Calculated properties

When the etch step NF3(g) → F (on 1 Ga) + NF2 (on 1 As) (NF3 breaking its N-F bond) on (110) face of GaAs with no preadsorbed species (1.35 nm² cell) is calculated with r²SCAN+rVV10 (remark: its k-points omit Γ, so the gap may be too wide), the E$_{HOMO}$ (slab, before reaction, vs. vacuum) is -5.54 eV and the slab conduction band minimum (CBM) including surface states, relative to vacuum, before reaction is -3.86 eV.
We ran r²SCAN+rVV10 on the reaction O-Si(SiCl3)Cl2* + N2H4 → O-Si(SiCl3)Cl(NHNH2)* + HCl (co-reactant's ligand exchange; following O-H* + Si2Cl6 → O-Si(SiCl3)Cl2* + HCl; the grafted Si is bonded to one O of the surface; SiCl3 = trichlorosilyl) on α-cristobalite SiO$_2$(101) at a hydroxyl coverage of 4.9 nm⁻² (one OH per silanol Si) (1.63 nm² cell) and found that its pre-reaction HOMO level of the slab relative to E$_{vac}$ is -7.78 eV, its lowest unoccupied orbital energy of the unreacted slab on the vacuum scale is -1.76 eV, its highest occupied level of the slab relative to the vacuum level after the reaction and removal of any gaseous product is -6.72 eV and its lowest unoccupied energy level of the product slab with respect to vacuum, without any gaseous by-product is -1.49 eV.
We ran r²SCAN+rVV10 on the etch step F2(g) → 2 F (together on the site's own Ge), with the surface's Ge-Ge and Ge-Ge parted, and Ge-Ge formed (the first reaction of F2 near the Ge-H end group's bond of (*Ge)(*GeH)2GeH) on (110) surface of germanium with every outermost atom terminated by a single hydrogen atom (1.36 nm² cell) (remark: its k-points omit Γ, so the gap may be too wide) and found that its E$_{HOMO}$ (slab, before reaction, vs. vacuum) is -4.97 eV and its slab conduction band minimum (CBM) including surface states, relative to vacuum, before reaction is -2.84 eV.
We ran r²SCAN+rVV10 on a neutral S atom on Si's site in 2×1-reconstructed, hydrogen-passivated silicon (001) surface under −3.0% epitaxial strain (2.22 nm² cell) (remark: a carrier lies partly on the slab's underside; includes a rearrangement of the surface; its k-points omit Γ, so the gap may be too wide; the dopant has lost some of that site's bonds) and found that its highest occupied level of the slab (with S in the third atomic layer (between the dimer rows), relative to vacuum) is -4.82 eV, its lowest unoccupied level of the slab (with S in the third atomic layer (between the dimer rows), relative to vacuum) is -3.72 eV, its highest occupied level of the slab (with S in the fourth atomic layer (between the dimer rows), relative to vacuum) is -4.78 eV and its lowest unoccupied level of the slab (with S in the fourth atomic layer (between the dimer rows), relative to vacuum) is -3.71 eV.
When the etch step (*N)2(*NH)SiF + HF(g) + H2O(g) → (*N)2SiF2···*NH2 + H2O(g) (HF adding across the Si-N back bond (to *NH), with H2O as the proton's relay; biaxially strained by -4%) on NH$_2$/NH-terminated β-Si$_3$N$_4$(0001) (6.0 NH$_2$/nm², 6.0 NH/nm²) (1.38 nm² cell) is calculated with r²SCAN+rVV10, the E$_{HOMO}$ (slab, before reaction, vs. vacuum) is -4.30 eV and the slab conduction band minimum (CBM) including surface states, relative to vacuum, before reaction is -0.59 eV.
We ran r²SCAN+rVV10 on the reaction O-H* + GeF4 → O-GeF3* + HF (first ligand exchange) on hydroxylated monoclinic-phase HfO$_2$(-111) at 2.3 terminal plus 2.3 bridging OH per nm² (1.31 nm² cell) and found that its pre-reaction HOMO level of the slab relative to E$_{vac}$ is -7.02 eV, its lowest unoccupied orbital energy of the unreacted slab on the vacuum scale is -2.18 eV and its μ$_z$(TS) − μ$_z$(initial surface) per cell with z pointing out of the surface is -0.62 e Å.
We ran r²SCAN+rVV10 on the etch step (*Ge)(*GeH)(*Si)Si(OH) + HCl(g) → (*Ge)(*Si)SiCl(OH) + *GeH2 (HCl breaking the Si-Ge dimer bond) on slab of Si$_{0.5}$Ge$_{0.5}$(100) with OH and H bonded to the Si and Ge atoms of each dimer, respectively, on alternating sides of the row (at the Si that starts bonded to O at 1.66, Si at 2.36, Ge at 2.40 and Ge at 2.46 Å, whose 2.46 Å bond breaks, 1.22 nm² cell) (remark: its k-points omit Γ, so the gap may be too wide; one random arrangement of the alloy) and found that its E$_{HOMO}$ (slab, before reaction, vs. vacuum) is -4.73 eV, its slab conduction band minimum (CBM) including surface states, relative to vacuum, before reaction is -3.24 eV, its highest occupied energy level of the slab relative to vacuum after the reaction step and removal of any gaseous product is -4.83 eV and its vacuum-aligned lowest unoccupied level of the product slab, free of gaseous products is -3.27 eV.
We ran r²SCAN+rVV10 on the reaction NH3(g) → NH2* + H* (dissociative adsorption; NH2 goes to the Al atom and H to the As atom) at two bonded surface atoms (bare Al and bare As) on pristine AlAs(110) (1.36 nm² cell) (remark: its k-points omit Γ, so the gap may be too wide) and found that its pre-reaction HOMO level of the slab relative to E$_{vac}$ is -5.81 eV and its lowest unoccupied orbital energy of the unreacted slab on the vacuum scale is -3.96 eV.
When a neutral In atom on Si's site in 2×1-reconstructed, hydrogen-passivated silicon (001) surface under −1.5% epitaxial strain (2.29 nm² cell) is calculated with r²SCAN+rVV10 (remark: its k-points omit Γ, so the gap may be too wide), the energy of the highest occupied slab level, In in the top atomic layer, vacuum-referenced is -5.06 eV, the LUMO level of the slab with In in atomic layer 1 (vacuum level = 0) is -4.78 eV, the E$_{HOMO}$ of the slab with In in the second atomic layer, referenced to the vacuum level is -4.97 eV and the E$_{LUMO}$ of the slab with In in the second atomic layer, referenced to the vacuum level is -4.84 eV.
We ran r²SCAN+rVV10 on the etch step (*Si)2(*SiH)SiBr + Br2(g) → (*Si)(*SiH)SiBr2 + *SiBr (Br2 breaking the Si-Si back bond) on Si(100)-(2×1), with one H on each dimer atom (1.18 nm² cell) (remark: its k-points omit Γ, so the gap may be too wide) and found that its E$_{HOMO}$ (slab, before reaction, vs. vacuum) is -5.45 eV, its slab conduction band minimum (CBM) including surface states, relative to vacuum, before reaction is -3.78 eV, its highest occupied energy level of the slab relative to vacuum after the reaction step and removal of any gaseous product is -5.61 eV and its vacuum-aligned lowest unoccupied level of the product slab, free of gaseous products is -3.89 eV.
When the etch step (*C)3Si• + ClF3(g) → (*C)3SiF + ClF2(g) (the dangling bond taking F from ClF3) on 4H-SiC(0001), with one H on each top Si atom (0.98 nm² cell) is calculated with r²SCAN+rVV10 (remark: on the hexagonally stacked one of this polytype's two terraces), the E$_{HOMO}$ (slab, before reaction, vs. vacuum) is -5.37 eV and the slab conduction band minimum (CBM) including surface states, relative to vacuum, before reaction is -3.63 eV.
When the etch step *Ga + *NH2 + HCl(g) + H2O(g) → *Ga-Cl + H2O(g) + NH3(g) (HCl turning NH2 into NH3, with H2O as the proton's relay) on GaN(10-10), with one NH2 on each top Ga and one H on each top N (0.99 nm² cell) is calculated with r²SCAN+rVV10, the E$_{HOMO}$ (slab, before reaction, vs. vacuum) is -5.09 eV, the slab conduction band minimum (CBM) including surface states, relative to vacuum, before reaction is -2.53 eV, the highest occupied energy level of the slab relative to vacuum after the reaction step and removal of any gaseous product is -5.49 eV and the vacuum-aligned lowest unoccupied level of the product slab, free of gaseous products is -2.91 eV.
We ran r²SCAN+rVV10 on the reaction O-H* + Nb(OEt)5 → O-Nb(OEt)4* + EtOH (first ligand exchange) on hydroxylated α-Al$_2$O$_3$(0001) (15.3 bridging OH nm⁻²) (1.37 nm² cell) and found that its pre-reaction HOMO level of the slab relative to E$_{vac}$ is -5.57 eV, its lowest unoccupied orbital energy of the unreacted slab on the vacuum scale is -0.60 eV and its μ$_z$(TS) − μ$_z$(initial surface) per cell with z pointing out of the surface is -0.05 e Å.
When the etch step *SnF2 + HF(g) → *SnF2-F + H (on 1 O) (HF splitting its H-F bond; once the site has reacted with 2 HF) on bare rutile SnO2(110) (1.29 nm² cell) is calculated with r²SCAN+rVV10 (remark: sensitive to the slab's thickness), the E$_{HOMO}$ (slab, before reaction, vs. vacuum) is -7.86 eV, the slab conduction band minimum (CBM) including surface states, relative to vacuum, before reaction is -6.43 eV, the highest occupied energy level of the slab relative to vacuum after the reaction step and removal of any gaseous product is -7.77 eV and the vacuum-aligned lowest unoccupied level of the product slab, free of gaseous products is -6.55 eV.
When the etch step *YF + HF(g) → *YF-F + H (on 1 O), where F is shared with Y and Y (HF splitting its H-F bond) on fluorinated cubic bixbyite Y$_2$O$_3$(111) (bridging F: 3.1 nm⁻²) (at a site with one Y that starts bonded to O at 2.21, O at 2.27, O at 2.30, O at 2.32, O at 2.34 and F at 2.40 Å, 1.94 nm² cell) is calculated with r²SCAN+rVV10, the E$_{HOMO}$ (slab, before reaction, vs. vacuum) is -6.08 eV, the slab conduction band minimum (CBM) including surface states, relative to vacuum, before reaction is -1.84 eV and the shift in the cell's outward dipole moment in the adsorbed-product state, referenced to the surface before the step is -0.02 e Å.
When the reaction H2(g) + Cl* → H* + HCl(g) (exchange with a surface group; the molecule's H atom bonds to the surface group's Cl atom, and the rest of the molecule stays on the surface) at a surface Ga atom on GaP(110), otherwise clean (a neighbouring P bears H, 1.25 nm² cell) is calculated with r²SCAN+rVV10 (remark: its k-points omit Γ, so the gap may be too wide), the pre-reaction HOMO level of the slab relative to E$_{vac}$ is -6.01 eV, the lowest unoccupied orbital energy of the unreacted slab on the vacuum scale is -4.10 eV, the highest occupied level of the slab relative to the vacuum level after the reaction and removal of any gaseous product is -5.72 eV and the lowest unoccupied energy level of the product slab with respect to vacuum, without any gaseous by-product is -3.79 eV.